{"compound": "B2 Mg3 N6 Zn3", "space_group": "I4mm, No. 107", "method": "hybrid DFT (HSE06)", "remark": "doubtful: it includes the strain energy of another functional's geometry", "mixing energy relative to Mg3BN3 and Zn3BN3 in the P4/mmm structure [meV atom⁻¹]": -22.25}